DFT results

compound	case	functional	remark	⁶⁷Zn principal hyperfine coupling constant (smallest in magnitude) [MHz]	intermediate-magnitude principal value of the ⁶⁷Zn hyperfine tensor [MHz]	principal component of A(⁶⁷Zn) with the largest absolute value [MHz]
zincite (zinc oxide)	complex of a vacancy on the Zn sublattice and Zn-site Li (VZn–LiZn), charge -2, spin 1/2, about C1 symmetry, nucleus: Zn with 4 O at 1.95 to 1.97 Å, 1.97 Å from the atom with the most spin	HSE06	the isotropic part lacks core polarization	-18.8	-19.4	-24.3